Computed values

* GaSbBN3 (P3m1): DFT (PBE) (remark: doubtful) density of states within about 0.4 eV of the Fermi level 0.288 states/eV per atom
* Pu2C3-type La$_2$C$_3$, biaxially strained by +0.8% in the (001) plane: r2SCAN meta-GGA density of states within about 0.4 eV of the Fermi level 0.621 states/eV per atom
* Ag$_4$Cu$_5$Sn$_2$Sb (No. 8): PBE+D3 density of states within about 0.4 eV of the Fermi level 0.281 states/eV per atom
* Zr3W3C5 (Cm): vdW-DF2 density of states within about 0.4 eV of the Fermi level 0.376 states/eV per atom
* Y$_2$CoGa$_8$ (No. 123), -1% [001] uniaxial strain: DFT (PBE) density of states within about 0.4 eV of the Fermi level 0.364 states/eV per atom, energy relative to the unstrained cell 0.717 meV/atom, uniaxial stress, positive in tension -1.236 GPa
* Ge$_2$Si$_5$C$_5$ (No. 8), +3.38% [010]/[100] shear strain: GFN1-xTB (tight binding) density of states within about 0.4 eV of the Fermi level 0.169 states/eV per atom
* Ru$_4$IrCu$_3$Al$_6$ (No. 38), biaxially strained by +1% in the (001) plane: r2SCAN meta-GGA density of states within about 0.4 eV of the Fermi level 0.462 states/eV per atom, energy relative to the unstrained cell 3.002 meV/atom, mean in-plane stress, positive in tension 3.641 GPa
* Ta2HfN3 (P-6m2): DFT (PBE) density of states within about 0.4 eV of the Fermi level 0.366 states/eV per atom